First-principles data

Calculations on barium on the zirconium site (Ba(Zr)) in monoclinic ZrO2 (total spin moment of 2 μB in the +2 charge state and 1 μB in the +1 charge state) with DD-r2SCAN (remark: the same atoms are lower as another defect; from an extrapolated curve; such values missed their lab check) yield a relaxation energy in charge state +2, from the equilibrium geometry of charge state +1 of 1.20 eV and a S (q = +2, from the q = +1 geometry) of 32. Calculations on Ge on Al's site next to a vacancy of N in wurtzite AlN (space group P63mc) (net spin 1 μB at charge -1 and 0 μB at charge -2, in a metastable form at charge -2) with HISS (remark: one charge is never the lowest (negative U); a lower electronic state was found; such values missed their lab check) yield a relaxation energy in charge state -1, from the equilibrium geometry of charge state -2 of 1.18 eV, a S (q = -1, from the q = -2 geometry) of 28, a ħΩ (charge -1, -1/-2 configuration coordinate) of 37 meV, a relaxation energy in charge state -2, from the equilibrium geometry of charge state -1 of 0.91 eV, a S (q = -2, from the q = -1 geometry) of 26 and a ħΩ (charge -2, -1/-2 configuration coordinate) of 29 meV. With DFT (r2SCAN), we obtain for nitrogen on the oxygen site (N(O)) in rutile GeO2 (net magnetization 1 μB (q = +4), 0 μB (q = +3), metastable geometry for q = +3) (remark: it has rearranged away from the named sites; the same atoms are lower as another defect; one charge is never the lowest (negative U); one charge would lose its carrier to a band; from an extrapolated curve; such values missed their lab check) a relaxation energy in charge state +4, from the equilibrium geometry of charge state +3 of 1.42 eV and a S (q = +4, from the q = +3 geometry) of 32. With DFT (r2SCAN), we obtain for a magnesium–vacancy defect pair (Mg(Si)–V(Si)) in 4H-SiC (both defects at cubic (k) sites of the Si sublattice, net magnetic moment 0 μB at q = 0 and 1 μB at q = -1, not the lowest-energy form but a metastable one at q = -1) (remark: the same atoms are lower as another defect; the spin is unsure; may be a broken-symmetry spin state; such values missed their lab check) a relaxation energy in charge state 0, from the equilibrium geometry of charge state -1 of 0.35 eV, a S (q = 0, from the q = -1 geometry) of 5.3, a ħΩ (charge 0, 0/-1 configuration coordinate) of 57 meV, a relaxation energy in charge state -1, from the equilibrium geometry of charge state 0 of 0.31 eV, a S (q = -1, from the q = 0 geometry) of 4.8 and a ħΩ (charge -1, 0/-1 configuration coordinate) of 54 meV. Calculations on silicon on the aluminum site (Si(Al)) in α-Al2O3 (total spin moment of 1 μB in the -2 charge state and 0 μB in the -3 charge state) with DFT (r2SCAN) (remark: one charge would lose its carrier to a band; such values missed their lab check) yield a relaxation energy in charge state -2, from the equilibrium geometry of charge state -3 of 2.64 eV. With DFT (r2SCAN), we obtain for interstitial nitrogen (N(i)) in ordered Hf0.5Zr0.5O2 (space group Pc) (net magnetization 0 μB (q = +5), 1 μB (q = +4), metastable geometry for q = +4) (remark: a lower electronic state was found; one charge is never the lowest (negative U); an unsure charge correction; one charge would lose its carrier to a band; a lower structure may be missing; from an extrapolated curve; such values missed their lab check) a relaxation energy in charge state +4, from the equilibrium geometry of charge state +5 of 4.55 eV. Calculations on iron on the lanthanum site (Fe(La)) in A-type La2O3 (total spin moment of 4 μB in the -1 charge state and 3 μB in the -2 charge state) with DD-r2SCAN (remark: it has rearranged away from the named sites; from an extrapolated curve; such values missed their lab check) yield a relaxation energy in charge state -2, from the equilibrium geometry of charge state -1 of 1.53 eV. With DD-r2SCAN, we obtain for technetium on the silicon site (Tc(Si)) in alpha-quartz SiO2 (space group P3221) (total spin moment of 2 μB in the +1 charge state and 1 μB in the 0 charge state) (remark: the spin is unsure; such values missed their lab check) a relaxation energy in charge state +1, from the equilibrium geometry of charge state 0 of 1.29 eV, a S (q = +1, from the q = 0 geometry) of 33, a ħΩ (charge +1, +1/0 configuration coordinate) of 32 meV, a relaxation energy in charge state 0, from the equilibrium geometry of charge state +1 of 1.29 eV, a S (q = 0, from the q = +1 geometry) of 30 and a ħΩ (charge 0, +1/0 configuration coordinate) of 36 meV. Calculations on a calcium–hydrogen defect pair (Ca(Hf)–H(i)) in baddeleyite-type HfO2 (total spin moment of 1 μB in the 0 charge state and 0 μB in the -1 charge state) with HISS (remark: one charge is never the lowest (negative U); from an extrapolated curve; such values missed their lab check) yield a relaxation energy in charge state 0, from the equilibrium geometry of charge state -1 of 1.43 eV and a S (q = 0, from the q = -1 geometry) of 46. Calculations on an indium–carbon defect pair (In(Si)–C(i)) in Si-I (total spin moment of 1 μB in the 0 charge state and 0 μB in the -1 charge state) with HISS (remark: such values missed their lab check) yield a relaxation energy in charge state 0, from the equilibrium geometry of charge state -1 of 0.13 eV, a S (q = 0, from the q = -1 geometry) of 4.1, a ħΩ (charge 0, 0/-1 configuration coordinate) of 31 meV, a relaxation energy in charge state -1, from the equilibrium geometry of charge state 0 of 0.13 eV, a S (q = -1, from the q = 0 geometry) of 4.1 and a ħΩ (charge -1, 0/-1 configuration coordinate) of 32 meV. With HISS, we obtain for copper on the indium site (Cu(In)) in zinc blende InP (total spin moment of 1 μB in the -1 charge state and 0 μB in the -2 charge state) (remark: such values missed their lab check) a relaxation energy in charge state -1, from the equilibrium geometry of charge state -2 of 0.14 eV, a S (q = -1, from the q = -2 geometry) of 8.6, a ħΩ (charge -1, -1/-2 configuration coordinate) of 14 meV, a relaxation energy in charge state -2, from the equilibrium geometry of charge state -1 of 0.14 eV, a S (q = -2, from the q = -1 geometry) of 8.7 and a ħΩ (charge -2, -1/-2 configuration coordinate) of 15 meV. With HISS, we obtain for a bismuth–sulfur defect pair (Bi(Ge)–S(Ge)) in diamond-cubic Ge (total spin moment of 0 μB in the +1 charge state and 1 μB in the 0 charge state) (remark: it has rearranged away from the named sites; one charge is never the lowest (negative U); from an extrapolated curve; such values missed their lab check) a relaxation energy in charge state 0, from the equilibrium geometry of charge state +1 of 0.19 eV and a S (q = 0, from the q = +1 geometry) of 17. Calculations on a vacancy–hydrogen defect pair (V(Si)–H(i)) in beta-Si3N4 (total spin moment of 1 μB in the -2 charge state and 0 μB in the -3 charge state) with HISS (remark: one charge is never the lowest (negative U); such values missed their lab check) yield a relaxation energy in charge state -2, from the equilibrium geometry of charge state -3 of 0.93 eV, a S (q = -2, from the q = -3 geometry) of 13, a ħΩ (charge -2, -2/-3 configuration coordinate) of 62 meV, a relaxation energy in charge state -3, from the equilibrium geometry of charge state -2 of 1.02 eV, a S (q = -3, from the q = -2 geometry) of 14 and a ħΩ (charge -3, -2/-3 configuration coordinate) of 66 meV. Calculations on a vacancy–hydrogen defect pair (V(Ga)–H(i)) in β-Ga2O3 (space group C2/m) (4-fold O-coordinated Ga site, mean distance 1.84 Å, total magnetic moment 1 μB for q = +1 and 2 μB for q = 0, metastable configuration for q = +1) with DD-r2SCAN (remark: may be a broken-symmetry spin state; one charge is never the lowest (negative U); the spin is unsure; such values missed their lab check) yield a relaxation energy in charge state +1, from the equilibrium geometry of charge state 0 of 1.36 eV, a S (q = +1, from the q = 0 geometry) of 32, a ħΩ (charge +1, +1/0 configuration coordinate) of 37 meV, a relaxation energy in charge state 0, from the equilibrium geometry of charge state +1 of 1.44 eV, a S (q = 0, from the q = +1 geometry) of 32 and a ħΩ (charge 0, +1/0 configuration coordinate) of 41 meV. Calculations on N on O's site in anatase TiO2 (space group I41/amd) (net spin 1 μB at charge +6 and 0 μB at charge +5, in a metastable form at charge +6) with DD-r2SCAN (remark: it has rearranged away from the named sites; one charge is never the lowest (negative U); an unsure charge correction; such values missed their lab check) yield a relaxation energy in charge state +6, from the equilibrium geometry of charge state +5 of 0.98 eV, a S (q = +6, from the q = +5 geometry) of 20, a ħΩ (charge +6, +6/+5 configuration coordinate) of 41 meV and a ħΩ (charge +5, +6/+5 configuration coordinate) of 48 meV. Calculations on interstitial platinum (Pt(i)) in ordered AlSb0.75As0.25 (space group P-43m) (chemically ordered alloy) with r2SCAN+rVV10 with HSE06 band edges (remark: a lower state may be missing; unreliable, as a larger cell changes the relaxation energy greatly) yield a relaxation energy for electron capture in charge state +1 of 0.18 eV and an average phonon energy ⟨ħω⟩ for electron trapping at a defect of charge +1 of 27 meV. With DFT (r2SCAN), we obtain for a germanium–magnesium defect pair (Ge(C)–Mg(C)) in diamond (C) (total spin moment of 1 μB in the +1 charge state and 0 μB in the 0 charge state) (remark: it has rearranged away from the named sites; from an extrapolated curve; such values missed their lab check) a relaxation energy in charge state +1, from the equilibrium geometry of charge state 0 of 0.04 eV and a S (q = +1, from the q = 0 geometry) of 0.50. With DFT (r2SCAN), we obtain for C on O's site in wurtzite ZnO (space group P63mc) (net spin 0 μB at charge +6 and 1 μB at charge +5, in a metastable form at charge +6) (remark: one charge is never the lowest (negative U); an unsure charge correction; one charge would lose its carrier to a band; from an extrapolated curve; such values missed their lab check) a relaxation energy in charge state +5, from the equilibrium geometry of charge state +6 of 1.00 eV. With DD-r2SCAN, we obtain for a nitrogen–hydrogen defect pair (N(O)–H(i)) in cubic In2O3 (net magnetization 1 μB (q = +1), 0 μB (q = 0), metastable geometry for q = +1) (remark: one charge is never the lowest (negative U); such values missed their lab check) a relaxation energy in charge state +1, from the equilibrium geometry of charge state 0 of 0.85 eV, a S (q = +1, from the q = 0 geometry) of 25, a ħΩ (charge +1, +1/0 configuration coordinate) of 29 meV, a relaxation energy in charge state 0, from the equilibrium geometry of charge state +1 of 1.08 eV, a S (q = 0, from the q = +1 geometry) of 28 and a ħΩ (charge 0, +1/0 configuration coordinate) of 34 meV. Calculations on nitrogen on the oxygen site (N(O)) in cubic Sc2O3 (total spin moment of 1 μB in the +2 charge state and 0 μB in the +1 charge state) with DFT (r2SCAN) (remark: such values missed their lab check) yield a relaxation energy in charge state +2, from the equilibrium geometry of charge state +1 of 1.21 eV, a S (q = +2, from the q = +1 geometry) of 19, a ħΩ (charge +2, +2/+1 configuration coordinate) of 58 meV, a relaxation energy in charge state +1, from the equilibrium geometry of charge state +2 of 1.22 eV, a S (q = +1, from the q = +2 geometry) of 21 and a ħΩ (charge +1, +2/+1 configuration coordinate) of 53 meV. With DD-r2SCAN, we obtain for rhodium on the gallium site (Rh(Ga)) in CuAu-type In0.5Ga0.5As (total spin moment of 1 μB in the +1 charge state and 2 μB in the 0 charge state) (remark: the spin is unsure; such values missed their lab check) a relaxation energy in charge state +1, from the equilibrium geometry of charge state 0 of 0.12 eV, a S (q = +1, from the q = 0 geometry) of 9.1, a ħΩ (charge +1, +1/0 configuration coordinate) of 12 meV, a relaxation energy in charge state 0, from the equilibrium geometry of charge state +1 of 0.13 eV, a S (q = 0, from the q = +1 geometry) of 9.6 and a ħΩ (charge 0, +1/0 configuration coordinate) of 12 meV. With HISS, we obtain for a nitrogen–silicon defect pair (N(O)–Si(Ga)) in ZnGaInO4 (space group P2/m) (cation-ordered structure, O site coordinated by 2 Ga + 2 Zn, average distance 2.03 Å, total magnetic moment 0 μB for q = +2 and 1 μB for q = +1, metastable configuration for q = +2) (remark: a lower electronic state was found; such values missed their lab check) a relaxation energy in charge state +2, from the equilibrium geometry of charge state +1 of 1.69 eV. With DFT (r2SCAN), we obtain for F on N's site next to interstitial H in wurtzite GaN (space group P63mc) (net spin 0 μB at charge +3 and 1 μB at charge +2) (remark: one charge is never the lowest (negative U); the pair isn't bound at some charges; from an extrapolated curve; such values missed their lab check) a relaxation energy in charge state +2, from the equilibrium geometry of charge state +3 of 0.92 eV. Calculations on a vacancy on the yttrium sublattice (V(Y)) in cubic Y2O3 (6-fold O-coordinated Y site, mean distance 2.28 Å, total magnetic moment 1 μB for q = -2 and 0 μB for q = -3) with HISS (remark: one charge is never the lowest (negative U); such values missed their lab check) yield a relaxation energy in charge state -2, from the equilibrium geometry of charge state -3 of 1.41 eV, a S (q = -2, from the q = -3 geometry) of 36, a ħΩ (charge -2, -2/-3 configuration coordinate) of 34 meV, a relaxation energy in charge state -3, from the equilibrium geometry of charge state -2 of 1.47 eV, a S (q = -3, from the q = -2 geometry) of 35 and a ħΩ (charge -3, -2/-3 configuration coordinate) of 38 meV. With hybrid DFT (HSE06), we obtain for nitrogen on the oxygen site (N(O)) in cassiterite (SnO2) (total spin moment of 0 μB in the +5 charge state and 1 μB in the +4 charge state) (remark: it has rearranged away from the named sites; the same atoms are lower as another defect; an unsure charge correction; such values missed their lab check) a relaxation energy in charge state +5, from the equilibrium geometry of charge state +4 of 1.54 eV, a S (q = +5, from the q = +4 geometry) of 53, a ħΩ (charge +5, +5/+4 configuration coordinate) of 26 meV, a relaxation energy in charge state +4, from the equilibrium geometry of charge state +5 of 1.62 eV, a S (q = +4, from the q = +5 geometry) of 52 and a ħΩ (charge +4, +5/+4 configuration coordinate) of 28 meV. Calculations on Pd on Ge's site in zinc-blende GeSi (space group F-43m) with DD-RSH-CAM (remark: unreliable, as a larger cell changes the relaxation energy greatly) yield a relaxation energy E_rel (hole capture, initial charge -1) of 0.18 eV. With HISS, we obtain for iridium on the gallium site (Ir(Ga)) in zinc blende GaAs (total spin moment of 2 μB in the 0 charge state and 3 μB in the -1 charge state) (remark: the spin is unsure; such values missed their lab check) a relaxation energy in charge state 0, from the equilibrium geometry of charge state -1 of 0.16 eV, a S (q = 0, from the q = -1 geometry) of 11, a ħΩ (charge 0, 0/-1 configuration coordinate) of 15 meV, a relaxation energy in charge state -1, from the equilibrium geometry of charge state 0 of 0.17 eV, a S (q = -1, from the q = 0 geometry) of 11 and a ħΩ (charge -1, 0/-1 configuration coordinate) of 15 meV. With DD-r2SCAN, we obtain for antimony on the aluminum site (Sb(Al)) in rhombohedral AlLaO3 (space group R-3c) (total spin moment of 0 μB in the +2 charge state and 1 μB in the +1 charge state) (remark: one charge is never the lowest (negative U); such values missed their lab check) a relaxation energy in charge state +2, from the equilibrium geometry of charge state +1 of 1.73 eV, a S (q = +2, from the q = +1 geometry) of 24, a ħΩ (charge +2, +2/+1 configuration coordinate) of 70 meV, a ħΩ (charge +1, +2/+1 configuration coordinate) of 66 meV and a 0 K emission peak width (FWHM) for capture of a VBM hole by the +1 charge state of 0.78 eV.